Calculated properties

Crystal	Symmetry	Case	Method	Remark	Isotropic HFCC of ⁷Li [MHz]	Anisotropic ⁷Li hyperfine constant b (A∥ = a + 2b) [MHz]	⁷Li quadrupole coupling constant (QCC) [MHz]	Local spin population from Voronoi analysis [electrons]
monoclinic Ga<sub>2</sub>O<sub>3</sub>	-	pair made of Li replacing Ga and S replacing O, charge -1, spin 1/2, on the Ga site with 4 O at a mean 1.84 Å and the O site with 3 Ga at a mean 1.91 Å, about Cs symmetry, nucleus: Li with 3 O at 1.82 to 1.83 Å and 1 S at 2.37 Å, part of the defect, 2.37 Å from the atom with the most spin	PBEsol on HSE06 geometries	this charge is never the stable one	-1.97	1.23	-0.34	0.008
wurtzite ZnO	P6<sub>3</sub>mc	pair made of Li replacing Zn and Li replacing Zn, charge -1, spin 1/2, about C1 symmetry, nucleus: Li with 4 O at 1.92 to 2.04 Å, part of the defect, 2.04 Å from the atom with the most spin	HSE06	-	-2.60	2.84	-0.17	-0.001